Crystal; Space group; System; Method; Remark; Result
α-cristobalite SiO2(101) with a surface Cl concentration of 4.9 × 10¹⁴ atoms/cm²; -; "etch step (*O)2SiCl2 + HCl(g) → (*O)SiCl3 + *OH (HCl breaking the Si-O back bond; once the site has reacted with 1 HCl), 1.63 nm² supercell"; HSE06-D3(BJ)//r2SCAN+rVV10 with a CCSD(T) cluster correction; r2SCAN+rVV10 missed its lab check on barriers; "E(TS) − E(adsorbed reactants) 1.81 eV; transition-state energy minus the sum of the isolated reactant energies 1.68 eV; E_a,rev 0.63 eV; overall activation barrier ΔE‡ (largest uphill difference between any state and a subsequent one) 1.81 eV"
clean α-Al2O3(1-102) surface; -; ordered monolayer of the phosphonic acid C10H6F17O3P (R-PO(OH)2 → RPO3H* + H*, R = 1H,1H,2H,2H-perfluorodecyl, H* on a surface anion), 3-molecule cell, 3.08 molecules/nm²; r2SCAN+rVV10 on rev-vdW-DF2 geometries; "this kind of calculation missed its lab check; such changes were mostly too negative; protons moved, so the layer isn't quite the equation's product"; work function change upon coating (vacuum level shift, no band bending) 0.77 eV
baddeleyite (zirconium dioxide); -; Ba-for-Zr substitution, charge -1, spin 1/2, about C1 symmetry, nucleus: Zr with 7 O at 2.05 to 2.23 Å, 2.19 Å from the atom with the most spin; DD-PBE0 on HSE06 geometries; "this charge is never the stable one; the isotropic part is numerically unsure by about 3 MHz; the isotropic part lacks core polarization"; a_iso(⁹¹Zr) 5.37 MHz
monoclinic hafnia; -; Sn-for-Hf substitution complexed with a Ta-for-Hf substitution, net magnetization 0 μB (q = +1), 1 μB (q = 0), metastable geometry for q = 0; DFT-HSE06; "one charge is never the lowest (negative U); the host also self-traps holes; such energies were too low in their lab check"; "classical (Franck-Condon) emission energy for radiative hole capture at charge 0 3.74 eV; optical ionization energy (vertical) for hole detrapping from charge +1 5.42 eV"
Cu4 supported on H-capped Si(110), with a single H atom per top-layer Si atom; -; lowest-energy isomer identified, without surface reaction; DFT-PBEsol; "the same calculation in r2SCAN+rVV10 missed its lab check; includes a change of depth between the clusters; rests on an intact structure that is metastable against reacting with the surface"; energy to split into supported clusters of 2 and 2 atoms 1.55 eV
3C-silicon carbide; No. 216; Si-on-C antisite defect, 3C polytype, charge +1, spin 1/2, about Cs symmetry, nucleus: Si with 4 Si at 2.16 to 2.24 Å, part of the defect and with the most spin; DFT-HSE06; -; "Voronoi spin population of the atom 0.254 electrons; integrated s spin density inside the atomic PAW sphere 0.003 electrons; site-projected net spin of p character (PAW sphere) 0.132 electrons; d-orbital spin population in the atom's PAW sphere 0.008 electrons"
zincite (zinc(II) oxide); -; N-for-O substitution complexed with a Sn-for-Zn substitution, charge +1, Cs symmetry, atom: the defect's N, with 3 Zn and 1 Sn as neighbours; DFT-r2SCAN; -; "on-site force constant along the stiffest axis (all other atoms fixed) 24.4 eV/Å²; middle eigenvalue of the on-site force-constant matrix with all other atoms held fixed 15.2 eV/Å²; on-site force constant along the softest direction (all other atoms fixed) 14.6 eV/Å²"
bare iridium (111) substrate; -; "band of the antisymmetric deformation of CH3 bonded to N (mixed with the umbrella of CH3 bonded to N; the higher in wavenumber of 2 such; 16 modes per cell) at the reacting site after the step Ti(NMe2)4 → Ti(NMe2)3* + NMe2*, 1.0 nm² supercell"; r2SCAN+rVV10; "such values missed their lab check in r2SCAN+rVV10; the product may have lower forms"; "harmonic frequency ω of the band's lowest-frequency mode 1406 cm^-1; harmonic wavenumber of the highest mode in the band 1495 cm^-1"
reactant complex (RC) for the ligand-exchange reaction RuOF4 + SiH2Cl2 → RuOClF3 + SiH2ClF in the gas phase; -; singlet spin state; ωB97X-D3(BJ); -; "r_Si–F (bond formed during the reaction) 3.07 angstrom; bond order (Mayer) of the Si–F bond formed on going from reactants to products 0.02"
Ni substituting for Si at the coincidence interface of Si-terminated NiSi2(111) with O-terminated α-quartz SiO2(0001); -; one antisite atom per 0.88 nm², matched at 7:4 surface cells, rotated by 19.1°, SiO2 strained by 2.4% and 2.4%; DFT-r2SCAN; "this method missed its lab check; an idealized interface, with no sites tried inside the SiO2; the partner has distorted; a lower, rearranged form isn't counted; the conductor would break within itself first; the bare oxygen-rich face may have a lower form"; "Rice–Wang change in the work of separation per antisite atom on the NiSi2 fracture surface (negative if embrittling) -0.78 eV; change in the work of separation per unit area, antisite atom on the NiSi2 fracture surface -0.14 J m-2"
cubic platinum dialuminide; No. 225; P interstitial defect, most stable site, P replaces Pt and kicks it off its lattice site, P bonded to 8 Al, displaced Pt off-lattice, P from PH3 releasing H2; PBEsol on rescaled r2SCAN geometries; "not checked against measurements; the lowest interstitial has a host atom off its site, which may take a high barrier to reach; in the undisturbed crystal it would dissolve less, bind to vacancies much more strongly and perhaps move faster"; "solution energy E_sol excluding zero-point energy -0.22 eV; zero-point-corrected dissolution energy (zero-point term from r²SCAN) -0.41 eV"
clean Ge(100)-p(2×2) with buckled dimers; -; N atom (bonded to H and 2 Si, and to Ge of the surface) of intact adsorbed SiMe3(NHSiMe3), areal coverage of 0.78 per square nanometer; r2SCAN on r2SCAN+rVV10 geometries; -; "net Bader charge of the nitrogen atom in the ground state -1.86 e; atoms-in-molecules (AIM) charge on N with the core vacancy present and its charge counted -1.58 e; adsorbate's uptake of Bader electrons in response to core ionisation (overstates the charge transfer) 0.28"
cubic Mg3CdTe4; No. 215; H-for-Te substitution, atomically ordered alloy, each species in equilibrium with its pure elemental phase; rev-vdW-DF2 with HSE06 band edges; not checked against measurements; "formation energy ΔE_f with the Fermi level at the center of the bandgap 2.45 eV; favoured charge state with the Fermi energy at the middle of the band gap 1 e"
HZO; No. 7; missing O atom complexed with a H interstitial defect, at an O site coordinated by 1 Hf and 2 Zr (mean distance 2.11 Å), magnetic moment 0 μB in charge state +1 and 1 μB in charge state 0; DFT-HSE06; "one charge is never the lowest (negative U); such energies were too low in their lab check"; vertical absorption energy for exciting an electron from the defect at charge 0 to the conduction band 1.56 eV
SiMe3(NMe2) adsorbed on β-Si3N4(10-10) with 4.5 NH2 and 4.5 NH per nm²; -; adsorbed without dissociation, 0.76/nm²; HSE06-D3//r2SCAN+rVV10; not checked against measurements; adsorption energy (negative if bound) -0.80 eV
cubic copper; No. 225; sulfur atoms randomly occupying copper lattice sites, concentration of 5.8 per 100 host sites; DFT-PBEsol; -; "ρ 8.91 g cm⁻³; volume change relative to the perfect crystal with the same number of lattice sites (uncertainty at least 0.5 percentage points) 2.1 %"
tetragonal zirconium orthosilicate; No. 141; missing O atom complexed with a missing O atom, charge -1, spin 1/2, about C2 symmetry, nucleus: O with 1 Si at 1.62 Å and 2 Zr at 2.13 to 2.26 Å, 3.96 Å from the atom with the most spin, mean of 2 alike; r2SCAN on HSE06 geometries; "this charge is never the stable one; in a test radical the isotropic part was over 25% off the all-electron value"; "¹⁷O isotropic hyperfine coupling constant -8.63 MHz; ¹⁷O dipolar hyperfine coupling T (A∥ = a_iso + 2T) -1.35 MHz"
gas-phase reaction Lu(OMe)3 → Lu(OMe)2 + OMe; -; -; a collision-limit estimate on r2SCAN-D4//PBE0-D3(BJ); not checked against measurements; "log10 k_∞ (s⁻¹), upper bound, 200 °C -27.9; log10 k_∞ (s⁻¹), upper bound, 300 °C -19.7; log10 k_∞ (s⁻¹), upper bound, 400 °C -14.0"
hydroxylated MgO(111) surface (13.1 bridging OH per nm²) after adsorption of 6.6 HCl per nm²; -; surface unit cell of 0.92 nm²; RPBE//r2SCAN+rVV10; a rebuilt layer, which a real surface needn't reach; vacuum potential energy step change from the unmodified surface, relative to the deep-slab potential 3.80 eV
TiF2I2 + HF → TiF3I + HI (gas-phase protonolysis); -; -; ωB97X-D3(BJ); -; "Ti-F distance (new bond, first product) 1.74 angstrom; Mayer bond order of the new Ti-F bond in the first product 1.01; first product's Hirshfeld charge on titanium 0.66 e; length of the new hydrogen–iodine bond in the second reaction product 1.61 angstrom; Mayer bond order (MBO) of the newly formed H–I bond in the second product 0.99"
gas-phase reaction of NbI5 with HN(CH3)2 to form Nb(N(CH3)2)I4 by proton transfer and HI elimination; -; -; PW6B95-D3(BJ)//ωB97X-D3(BJ); the same calculation in ωB97M-V missed its lab check on transition metals' reaction enthalpies; heat of reaction ΔH at 298 K -3.6 kJ mol⁻¹
first transition state in the aqueous cleavage of the Si-O bond of Si(CH3)2(OH)-OSiH3 (a cluster model of a low-k organosilicate) by two HF; -; "3 further explicit waters, etchant at 1 mol/L, its parts already together, associative path; at this point: Si-F forms and 4 H transfers"; B3LYP-D4/C-PCM; -; "Si(central)–O(leaving) bond length 1.640 angstrom; abs(ν_imag) 149 cm^-1; length of the forming Si–F bond 2.400 angstrom; angle between the forming bond and the leaving-group bond 80 degrees"
scandium-doped HfO2 in the polar Pca2_1 phase, Sc on 6.25% of cation sites with compensating V_O on 1.56% of O sites; -; on a (001) polar-phase template at -2% epitaxial strain, in its own energetically favored orientation, one Hf30Sc2O63 quasirandom configuration; DFT-r2SCAN; not checked against measurements; "pseudocubic short-axis length 4.929 angstrom; length of the middle pseudocubic axis 5.135 angstrom; largest of the three pseudocubic cell lengths 5.262 angstrom"
a-GaZnO (Ga:Zn = 1:2); -; "O atom (bonded to 1 Ga and 2 Zn; 2.95 Å from the defect) at an O vacancy (charge 0; the missing O was bonded to 1 Ga and 2 Zn; nearest metals Zn at 1.6 Å, Zn at 1.6 Å, Ga at 1.6 Å, Zn at 3.3 Å and Zn at 3.4 Å)"; DFT-r2SCAN; "not checked against measurements; a learned potential made the glass; with the core hole its sign may differ"; "initial-state O 1s core-level binding energy shift relative to the O average in the defect-free film -0.71 eV; O 1s BE shift (initial state only, same atom, defective minus pristine) -0.22 eV"
cubic carbon; No. 227; substitutional In dopant, charge 0, spin 1/2, about C3v symmetry, nucleus: C with 3 C at 1.49 to 1.51 Å and 1 In at 1.89 Å, 3.11 Å from the atom with the most spin, mean of 3 alike; DD-PBE0 on HSE06 geometries; -; "isotropic ¹³C hyperfine coupling constant 1.91 MHz; dipolar ¹³C hyperfine coupling constant T (A∥ = a_iso + 2T) 5.45 MHz; Voronoi spin population of the atom 0.040 electrons"
gaseous InMeBr; -; name: bromo(methyl)indium; binary-encounter-Bethe (BEB) theory on G0W0 levels//ωB97X-D3(BJ); not checked against measurements; incident electron energy at maximum ionization cross section 64 eV
parallel WSi2N4 bilayer with the top layer sliding from AbBcBbA BcCaCcB to AbBcBbA CaAbAaC stacking; -; compressed along the stacking direction at 2 GPa, stacking written bottom first, anions in caps; DFT (LDA); not checked against measurements; "shear domain-wall energy per unit length in the FK model 1.990 eV/nm; FK-model line energy of a tensile stacking boundary 3.345 eV/nm; tensile domain-wall width w from the Frenkel-Kontorova (FK) model 9.91 nm"
atomic phosphorus on Nb(110); -; P at its most stable site, 1.6 atoms/nm²; rev-vdW-DF2; -; "maximal displacement magnitude among host atoms 0.13 angstrom; host-lattice strain energy 0.16 eV"
bare ruthenium (0001) substrate; -; band of the skeletal bend at N bonded to two C, Ru and Ti (2 modes per cell) at the reacting site after the step Ti(NMe2)4 → Ti(NMe2)3* + NMe2*, 1.0 nm² supercell; rev-vdW-DF2; "not checked against measurements; the product may have lower forms"; surface-normal component of the infrared intensity per cell 0.7 km/mol
CoAl; Pm-3m; P trapped at a vacancy of Al, P next to 8 Co and 6 Al, including the vacancy's formation, P taken from P2 gas, removed Al referred to the pure element; RPBE on rescaled r2SCAN geometries; "not checked against measurements; run without spin, though r2SCAN would give the crystal moments"; "solution energy E_sol excluding zero-point energy 0.25 eV; zero-point-corrected dissolution energy (zero-point term from r²SCAN) 0.28 eV"
wurtzite AlN; P63mc; Ca on Al's site next to interstitial H, charge -1, spin 1/2, about Cs symmetry, nucleus: Al with 4 N at 1.88 to 1.90 Å, 4.02 Å from the atom with the most spin; DD-PBE0 on HSE06 geometries; "this charge is never the stable one; the isotropic part lacks core polarization"; "²⁷Al isotropic hyperfine coupling constant 24.1 MHz; ²⁷Al anisotropic hyperfine constant b (A∥ = a + 2b) 2.21 MHz"
a-InGaO (In:Ga = 2:1); -; "H atom (of a hydroxyl; nearest O at 1.006 and 1.50 Å; its O has In at 2.15 Å (which has 5 O), In at 2.18 Å (7 O), In at 2.32 Å (5 O)) at interstitial H (charge -1; as a hydroxyl; nearest metals Ga at 2.4 Å, In at 2.5 Å, In at 2.7 Å, In at 2.7 Å and In at 2.8 Å)"; HSE06 on r2SCAN geometries; "such values missed their lab check, which had only other elements; a learned potential made the glass; metals trap two of the electrons, and in HSE06 such forms are almost never as stable as charge +1"; "²H quadrupolar coupling constant (C_Q) 0.168 MHz; electric-field-gradient (EFG) asymmetry η 0.03"